First-principles data

Crystal  Space group  Case  Functional  Remark  Result
monoclinic Ga₂O₃  -  carbon incorporated on the oxygen sublattice (CO), site 4i at 0.5 0 0.76  HSE06 hybrid DFT  further charges may be stable  transition level ε(−/0) measured from the VBM 3.72 eV; transition level ε(−/0) measured down from the CBM 0.49 eV
LaZnSbO  P4/nmm, no. 129  nitrogen incorporated on the oxygen sublattice (NO)  r2SCAN with HSE06 band edges  -  transition level ε(−/0) measured from the VBM 0.01 eV; transition level ε(−/0) measured down from the CBM 0.57 eV
Ba₃ZnON₂  P4/mmm, no. 123  potassium incorporated on the barium sublattice (KBa), site 1a at 0 0 0  r2SCAN with HSE06 band edges  -  transition level ε(−/0) measured from the VBM 0.00 eV; transition level ε(−/0) measured down from the CBM 1.29 eV
BaAl₄O₇  Pnma, no. 62  oxygen interstitial (Oᵢ)  r2SCAN with HSE06 band edges  further charges may be stable  transition level ε(0/+) measured from the VBM 1.20 eV; transition level ε(0/+) measured down from the CBM 4.83 eV; transition level ε(−/0) measured from the VBM 2.60 eV; transition level ε(−/0) measured down from the CBM 3.43 eV; transition level ε(2−/−) measured from the VBM 2.73 eV; transition level ε(2−/−) measured down from the CBM 3.30 eV
wurtzite ZnTe  P6₃mc, no. 186  vacancy on the tellurium sublattice (VTe)  HSE06 hybrid DFT  further charges may be stable  transition level ε(0/2+) measured from the VBM 0.91 eV; transition level ε(0/2+) measured down from the CBM 1.43 eV; transition level ε(2−/0) measured from the VBM 1.61 eV; transition level ε(2−/0) measured down from the CBM 0.73 eV
tetragonal perovskite BaTiO₃  -  lanthanum incorporated on the titanium sublattice (LaTi)  r2SCAN with HSE06 band edges  further charges may be stable; By its imaginary polar vibration the perfect crystal would distort at 0 K, and these numbers are for the undistorted form  transition level ε(−/0) measured from the VBM 0.41 eV; transition level ε(−/0) measured down from the CBM 2.90 eV
Al₇BN₈  Cm, no. 8  phosphorus incorporated on the aluminum sublattice (PAl), site 4b at 0.26 0.25 0.51  r2SCAN with HSE06 band edges  further charges may be stable  transition level ε(0/2+) measured from the VBM 4.20 eV; transition level ε(0/2+) measured down from the CBM 0.89 eV; transition level ε(2−/0) measured from the VBM 4.38 eV; transition level ε(2−/0) measured down from the CBM 0.71 eV
SrMg3SiN4  I41/a  Si vacancy  HSE06 hybrid DFT  -  transition level ε(3−/2−) measured from the VBM 2.06 eV; transition level ε(3−/2−) measured down from the CBM 1.70 eV; transition level ε(4−/3−) measured from the VBM 2.39 eV; transition level ε(4−/3−) measured down from the CBM 1.37 eV
2H-GaSb  -  tin incorporated on the gallium sublattice (SnGa)  r2SCAN+rVV10 with HSE06 band edges  -  transition level ε(0/+) measured from the VBM 0.73 eV; transition level ε(0/+) measured down from the CBM 0.01 eV
HgZn2Se3  Cc  Al on Zn's site, site 4a at 0.0 0.42 0.0  DD-RSH-CAM  -  transition level ε(0/+) measured from the VBM 1.88 eV; transition level ε(0/+) measured down from the CBM 0.00 eV
antifluorite K₂PtCl₆  -  vacancy on the platinum sublattice (VPt)  r2SCAN+rVV10 with HSE06 band edges  -  transition level ε(+/2+) measured from the VBM 1.12 eV; transition level ε(+/2+) measured down from the CBM 1.94 eV; transition level ε(0/+) measured from the VBM 1.35 eV; transition level ε(0/+) measured down from the CBM 1.72 eV; transition level ε(−/0) measured from the VBM 2.09 eV; transition level ε(−/0) measured down from the CBM 0.98 eV
Sr₂CaBN₃  P4/mmm, no. 123  silicon incorporated on the boron sublattice (SiB)  HSE06 hybrid DFT  further charges may be stable  transition level ε(−/0) measured from the VBM 0.34 eV; transition level ε(−/0) measured down from the CBM 1.35 eV; transition level ε(2−/−) measured from the VBM 1.67 eV; transition level ε(2−/−) measured down from the CBM 0.03 eV
4H-SiC  -  beryllium–arsenic complex (BeSi–AsSi)  r2SCAN meta-GGA  -  transition level ε(−/0) measured from the VBM 0.41 eV
RbZn4(BO3)3  P2/c  interstitial H  r2SCAN with HSE06 band edges  -  transition level ε(−/+) measured from the VBM 3.57 eV; transition level ε(−/+) measured down from the CBM 1.20 eV
K₃Cd₂SbO₆  C2/m, no. 12  manganese incorporated on the antimony sublattice (MnSb)  HSE06 hybrid DFT  -  transition level ε(0/+) measured from the VBM 0.45 eV; transition level ε(0/+) measured down from the CBM 2.88 eV; transition level ε(−/0) measured from the VBM 0.93 eV; transition level ε(−/0) measured down from the CBM 2.40 eV
La₂MoO₆  I4₁/acd, no. 142  molybdenum interstitial (Moᵢ)  HSE06 hybrid DFT  -  transition level ε(0/+) measured from the VBM 3.11 eV; transition level ε(0/+) measured down from the CBM 0.89 eV; transition level ε(−/0) measured from the VBM 3.65 eV; transition level ε(−/0) measured down from the CBM 0.35 eV